| crystal | system | method | remark | result |
|---|---|---|---|---|
| adlayer of EtCp on Al-terminated Ni2Al3(10-11) | slab area 1.93 × 10⁻¹⁴ cm² per cell | rev-vdW-DF2 | not checked against measurements | E_form per adsorbate (mean, 0.5 nm⁻², reference states CH4(g), H2(g)) 5.30 eV; E_form per adsorbate (mean, 1.0 nm⁻², reference states CH4(g), H2(g)) 5.36 eV; E_form per adsorbate (mean, 1.6 nm⁻², reference states CH4(g), H2(g)) 5.47 eV; E_form per adsorbate (mean, 2.1 nm⁻², reference states CH4(g), H2(g)) 5.52 eV; E_form per adsorbate (mean, 2.6 nm⁻², reference states CH4(g), H2(g)) 5.67 eV; E_form per adsorbate (mean, 3.1 nm⁻², reference states CH4(g), H2(g)) 5.92 eV |
| adlayer of CuCp on Al/Cu-terminated η2-CuAl(001) (axes b < c < a) | slab area 1.23 × 10⁻¹⁴ cm² per cell | optB88-vdW//rev-vdW-DF2 | not checked against measurements | average formation energy per adsorbate at a coverage of 0.8 nm⁻², relative to bulk Cu and gas-phase CH4 and H2 5.23 eV; average formation energy per adsorbate at a coverage of 1.6 nm⁻², relative to bulk Cu and gas-phase CH4 and H2 5.11 eV; average formation energy per adsorbate at a coverage of 2.4 nm⁻², relative to bulk Cu and gas-phase CH4 and H2 5.11 eV; average formation energy per adsorbate at a coverage of 3.2 nm⁻², relative to bulk Cu and gas-phase CH4 and H2 5.12 eV; average formation energy per adsorbate at a coverage of 4.1 nm⁻², relative to bulk Cu and gas-phase CH4 and H2 5.52 eV; average formation energy per adsorbate at a coverage of 4.9 nm⁻², relative to bulk Cu and gas-phase CH4 and H2 5.74 eV |
| HCOO overlayer on Rh(100) | slab area 1.16 × 10⁻¹⁴ cm² per cell | optB88-vdW//rev-vdW-DF2 | - | average formation energy per adsorbate at a coverage of 0.9 nm⁻², relative to gas-phase H2O, CH4 and H2 0.87 eV; average formation energy per adsorbate at a coverage of 2.6 nm⁻², relative to gas-phase H2O, CH4 and H2 0.84 eV; average formation energy per adsorbate at a coverage of 4.3 nm⁻², relative to gas-phase H2O, CH4 and H2 0.82 eV; average formation energy per adsorbate at a coverage of 5.2 nm⁻², relative to gas-phase H2O, CH4 and H2 0.81 eV; average formation energy per adsorbate at a coverage of 6.9 nm⁻², relative to gas-phase H2O, CH4 and H2 0.84 eV; average formation energy per adsorbate at a coverage of 7.7 nm⁻², relative to gas-phase H2O, CH4 and H2 1.12 eV |
| NH2 adsorbates on θ-CuAl2(101) with Al/Cu termination | slab area 1.41 × 10⁻¹⁴ cm² per cell | optB88-vdW//rev-vdW-DF2 | not checked against measurements; the surface itself rearranges | E_form per adsorbate (mean, 2.8 nm⁻², reference states NH3(g), H2(g)) -0.95 eV; E_form per adsorbate (mean, 4.3 nm⁻², reference states NH3(g), H2(g)) -0.95 eV; E_form per adsorbate (mean, 5.7 nm⁻², reference states NH3(g), H2(g)) -0.88 eV; E_form per adsorbate (mean, 8.5 nm⁻², reference states NH3(g), H2(g)) -0.76 eV; E_form per adsorbate (mean, 9.9 nm⁻², reference states NH3(g), H2(g)) -0.72 eV |